First-principles data

* Ta2O3I4 in C2/m: r2SCAN+D4 formation energy -1.74 eV per atom
* titanium telluride (Ti4Te5) in C2/m, without spin polarization: r2SCAN+rVV10 formation energy -0.80 eV per atom
* CuCoCr2Te6 in I41/amd: r2SCAN+rVV10 formation energy -0.28 eV per atom
* manganese iron aluminum silicide (MnFeAl3Si) in P4_2/mnm, without spin polarization: r2SCAN formation energy -0.23 eV per atom